Calculated properties

At the r2SCAN meta-GGA level, Sc-doped Σ11 (113)[1-10] symmetric tilt grain boundary in fcc Rh (energetically preferred site, 0.84 nm² of boundary area per solute atom) shows a shortest Sc-Rh distance from the solute of 2.70 angstrom, a Bader charge of solute Sc of 1.60 e and a Voronoi cell volume of the Sc solute of 15.0 Å3.